First-principles data

Compound; Space group; System; Method; Lowest optical phonon at the zone centre (negative if imaginary) [cm⁻¹]
hexagonal PbS; P6_3mc; -; r²SCAN+rVV10; 31.91
2H-AlN; -; -1.5% equibiaxial strain in (0001), other strain components zero; MEAM (force field); 185.3
rhombohedral Co3Ir2Si10; R-3m; -; PET-OMat-S (machine-learned potential); 49.57
trigonal ordered MgS0.5Se0.5; P3m1; -; DFT-r2SCAN; 76.35